Calculated properties

At the rev-vdW-DF2 level, Mo(CH2CHCH2)Cp(CO)2 adsorbed on Mo(110) precovered with 4.6 NH per nm² (in-plane cell area 1.75 nm²) shows a longest carbon-carbon bond length in the adsorbate of 1.51 Å and a maximum C-O bond length within the adsorbate of 1.38 Å.
According to LAK on r2SCAN geometries, 4H-SiC (P63mc) doped with 7.6×10²⁰ cm⁻³ Ga (1.56% of the C sublattice) (periodic neutral impurity centers of 3m symmetry, hexagonal site with a first shell of 4 Si, pristine r2SCAN lattice vectors, non-SOC calculation) (remark: not checked against measurements; another form is close in energy, and other methods may prefer it) has a band velocity relative to the undoped band's (corrected for the array's band folding, valence band, at the level that one hole per dopant would reach) of 0.92, a Bloch spectral weight retained by the unfolded valence band at the level corresponding to one hole per dopant of 79 %, a share of the band on Ga (valence band, at the level that one hole per dopant would reach) of 0.6 % and a share of the band on the replaced atom before doping (valence band, at the level that one hole per dopant would reach) of 1.2 %.
According to r2SCAN+rVV10//rev-vdW-DF2, the surface step TiF2* + H* ⟶ TiF* + HF* on C54-type TiSi2(111) terminated by Si (remark: this method puts whole depositions too far uphill) has a ΔE_rxn (species adsorbed separately) of 1.33 eV.
According to harmonic transition-state theory on r2SCAN+rVV10//rev-vdW-DF2, CH2NH2* → CH2NH* + H* on the Si-terminated tetragonal MoSi2(112) surface (remark: the same calculation in rev-vdW-DF2 missed its lab check on barriers; the surface itself rearranges) has a 200 °C forward rate constant, log10(k/s⁻¹) of 3.3, a 300 °C forward rate constant, log10(k/s⁻¹) of 5.0, a 400 °C forward rate constant, log10(k/s⁻¹) of 6.1 and a log10 k_b (s⁻¹ per site, unit coverages) at 300 °C of 1.0.
According to r2SCAN+rVV10, polar orthorhombic Hf0.5Zr0.5O2 (space group 29) with cation-site Gd at 6.25% and compensating O vacancies on 1.56% of the O sublattice (+3% biaxial strain relative to the polar phase's (111) plane, lowest-energy orientation for this phase, one Hf15Zr15Gd2O63 SQS cell) has an effective coordination number of O of 3.3 and a mean bond length around O of 2.151 Å.
At the r2SCAN + one-dimensional multiphonon theory with HSE06 coupling level, a Rh atom occupying a Zr lattice site in monoclinic ZrO2 (total magnetic moment 1 μB for q = 0 and 0 μB for q = -1) (remark: the host also self-traps holes; other routes probably dominate; such values missed their lab check badly, and real capture can be far faster) shows a hole trapping cross-section at room temperature, direct multiphonon mechanism, trap charge -1 before capture of 2.7e-16 cm².
According to HSE06 on r2SCAN geometries, a Zn atom (bonded to 3 O; to 4 O without the defect; 3.85 Å from the defect) at an O vacancy (charge 0; the missing O was bonded to 1 In and 3 Zn; nearest metals Zn at 1.6 Å, In at 1.6 Å, Zn at 2.3 Å, Zn at 3.0 Å and Zn at 3.1 Å) in amorphous InGaZnO4 of low density (4.75 g/cm³) (remark: such values missed their lab check; a learned potential made the glass; includes a lasting rearrangement of the glass) has a C_Q(⁶⁷Zn) of 62.1 MHz.
At the DFT-r2SCAN level, the Cu(111)/bcc Ta(110) CSL heterointerface containing Ni (area per solute 0.78 nm², surface cell ratio 14:10, relative rotation 10.2°, residual Ta strain 3.1% / -2.7%) (remark: not checked against measurements; an idealized interface, with no sites tried inside the Ta) shows an energy change on moving the solute from a substitutional site in bulk Cu to the most stable segregation site of -0.29 eV.
According to rev-vdW-DF2//r2SCAN+rVV10, the reaction Hf* + 4 F* + SiH4(g) → Hf vacancy + HfHF3(g) + SiH3F(g) at a top Hf atom (originally bonded to 6 F) on HfF4 in the amorphous phase (surface area of 1.39 nm² per cell) (remark: r2SCAN+rVV10 missed its lab check on which materials etch; one site of one small amorphous model) has a total reaction energy per atom removed of 3.21 eV.
At the PBEsol at r2SCAN's lattice level, a defect pair of a C atom occupying an O lattice site and a C atom occupying an O lattice site in ordered Hf0.5Zr0.5O2 (Pc, monoclinic) (polar orthorhombic phase, Hf and Zr in alternate (001) planes, charge +2, at a 3-fold site of O, C1 symmetry, local vibrational mode: the only one, mainly a stretch of C-C) (remark: its lab check passed, but had no case like this) shows a harmonic vibrational frequency of 1843 cm⁻¹.
At the B3LYP-D4/C-PCM level, the intermediate in the aqueous cleavage of the Si-N bond of Si(OH)3-NH2 (a cluster model of silicon nitride) by HF2⁻ with NH4⁺ (3 further explicit waters, etchant at 1 mol/L, its parts already together, associative path; at this point: adduct) shows a Si–N distance to the leaving group of 1.968 Å, an internuclear separation R(Si–F) of the new bond of 1.708 Å and a new bond–leaving group bond angle of 178 degrees.
At the optB88-vdW//rev-vdW-DF2 level, the reaction Ir(cod)(Cp)* + O* → Ir(Cp)* + cyclo[CH(O)CH2CH2CHCHCH2CH2CH]* on Ir(111) (cod: 1,5-cyclooctadiene) (remark: this method puts whole depositions too far uphill) shows a ΔE_rxn (species adsorbed separately) of -1.73 eV.
According to rev-vdW-DF2, the band of the umbrella of CH3 bonded to O (3 modes per cell) at the reacting site after the step N-H* + Hf(OMe)4 → N-Hf(OMe)3* + MeOH on β-Si3N4(0001) with 6.0 NH2 and 6.0 NH per nm² (1.5 nm² cell) (remark: not checked against measurements; the product may have lower forms) has a per-cell infrared absorption intensity for light polarized normal to the surface of 2.2 km/mol.
According to HSEsol, a defect pair of a vacancy on the B sublattice and a H interstitial in c-BAs (lowest-energy configuration for each charge state) (remark: not checked against measurements) has an algebraically smallest eigenvalue of P_ij, the elastic dipole tensor, in the -2 charge state with E_F at the valence-band edge (positive if the crystal expands) of 0.2 eV, an elastic dipole P_mid (intermediate eigenvalue, positive for outward expansion of the crystal), charge -2, E_F = VBM of 2.6 eV and a largest elastic dipole eigenvalue at charge -2, Fermi energy at the valence-band maximum (positive if the lattice expands) of 2.6 eV.
According to DFT-PBEsol, C on Hf's site in monoclinic HfO2 (P21/c) (charge -4, C relaxed off the site, like an interstitial beside a vacancy) has a C self-force constant along the softest principal axis of 11.7 eV/Å², an on-site force constant of C along the intermediate principal axis of 22.5 eV/Å² and a C self-force constant along the stiffest principal axis of 33.1 eV/Å².
According to LC-ωPBE-D3(BJ)/SMD//B3LYP-D4, the aqueous-phase reaction of H2O2 with the yttrium silicate model cluster Y(OH)2(H2O)–OSi(OH)3 that breaks the Y–O bond but preserves the O–O bond (3 extra explicit H2O, [etchant] = 1 M, incoming ligand coordinates to the metal first) (remark: this method missed its lab check; includes the metal's uptake of water; the metal may hold too few waters; forms with a further bridge, which can be much lower, were left out) has a G(reactant complex) − G(separated reactants) at 25 °C of -47.1 kJ/mol, a Gibbs free energy of the first transition state (Y-O bond formation) relative to the separated reactants at 25 °C of -27.9 kJ/mol, a free-energy difference at 25 °C (first intermediate, with the bond intact and a non-water entering group attached to the metal, minus separated reactants) of -41.6 kJ/mol, a free energy at 25 °C of the second activated complex (2 hydrogen transfers) relative to the sum of the individual reactant free energies of -29.0 kJ/mol, a relative Gibbs energy ΔG of INT2 (bond uncleaved, incoming non-water group bound to the metal, 25 °C, separated reactants as zero) of -53.6 kJ/mol and a ΔG‡ of TS3 (step with 2 H transfers) with respect to the separated reactants at 25 °C of -33.3 kJ/mol.
According to r2SCAN+rVV10//rev-vdW-DF2, the reaction of Al(N(CH3)2)2* with RuCl2(CO)3* to form Al(N(CH3)2)2Cl* and RuCl(CO)3* on Al-terminated RuAl(100) (remark: this method puts whole depositions too far uphill) has a ΔE_rxn (species adsorbed separately) of -1.47 eV.
According to rev-vdW-DF2, SiF3N(CH3)2(ads) → N(CH3)2(ads) + SiF3(ads) on PtSi(011) with Si termination, axes b < a < c has a d_TS(N-Si), breaking bond of 1.91 Å, a magnitude of the imaginary vibrational wavenumber at the saddle point, slab kept rigid of 89 cm⁻¹, a net QTAIM charge on the adsorbate in the transition state of -0.29 e and an E_ZPE(TS) − E_ZPE(IS) of -0.02 eV.
At the transition-state theory on rev-vdW-DF2//r2SCAN+rVV10 level, the reaction O-H* + HfCl4 → O-HfCl3* + HCl (first ligand exchange) on hydroxylated hexagonal La2O3(0001), with 10.0 OH per nm² (1.20 nm² cell) (remark: r2SCAN+rVV10 missed its lab check on barriers; a higher saddle may lie on the way; a lower path may exist; other bonds change too; the saddle may be that of another motion) shows a log10 k (s⁻¹) for barrier crossing from the adsorbed state, 100 °C of -11.6, a log10 k (s⁻¹) for barrier crossing from the adsorbed state, 200 °C of -6.4, a log10 k (s⁻¹) for barrier crossing from the adsorbed state, 300 °C of -3.1 and a log10 k (s⁻¹) for barrier crossing from the adsorbed state, 400 °C of -0.7.
At the r2SCAN + T-matrix and Boltzmann transport level, Cl on N's site in BN (F-43m) (charge +2, no free-carrier scattering) (remark: this method missed its lab check on dopants that give free carriers; the defect's scattering is probably a little low) shows a phonon thermal conductivity at room temperature and a defect density of 1 × 10¹⁷ cm⁻³ of 813 W/(m·K), a lattice thermal conductivity κ_L (300 K, 1e18 defects/cm³) of 799 W/(m·K), a phonon contribution to the thermal conductivity at room temperature with 1 × 10¹⁹ defects per cm³ of 703 W/(m·K), a lattice thermal conductivity (LTC) with 1 × 10^20 defects/cm^3 at room temperature of 433 W/(m·K) and a κ_ph (T = 300 K, n_def = 1 × 10²¹ cm⁻³) of 191 W/(m·K).
At the RPBE//PBE0-D3(BJ) level, the gas-phase reaction Al2H2(CH3)4 → 2 AlH(CH3)2 (remark: not checked against measurements) shows an enthalpy of dissociation at 298 K of 118.1 kJ/mol.
According to rev-vdW-DF2, a 4-layer stack of InSe in AbbA BccB CaaC AbbA stacking (sites lettered from the bottom, anions in capitals, doped by two symmetric gates, carriers at 300 K, atoms held fixed, steps are vacuum above minus below, each extrapolated to the plane midway between the outermost atoms) (remark: the same calculation in r2SCAN+rVV10 missed its lab check) has a potential step ΔV at 3×10¹³ cm⁻² electron doping of -34.9 mV.
According to DFT-r2SCAN, an O atom (bonded to 3 In; 3.14 Å from the defect) at an O vacancy (charge 0; the missing O was bonded to 1 In, 1 Ga and 2 Zn; nearest metals Zn at 1.5 Å, Ga at 1.7 Å, In at 1.9 Å, Zn at 2.6 Å and Zn at 3.6 Å) in non-crystalline In–Ga–Zn oxide with [In]:[Ga]:[Zn] = 2:1:2 (remark: not checked against measurements; a learned potential made the glass; with the core hole its sign may differ) has an initial-state O 1s core-level binding energy shift relative to the O average in the defect-free film of -0.66 eV and an initial-state oxygen 1s core-electron binding energy minus that of the same atom without the defect of -0.10 eV.
At the rev-vdW-DF2//r2SCAN+rVV10 level, the etch reaction SnF4(s) + 2 pyridine(g) → SnF4(py)2(g) (py = pyridine) of bulk SnF4 (I4/mmm) (remark: only r2SCAN+rVV10 has a lab check's verdict) shows a total reaction energy per atom removed of -0.96 eV.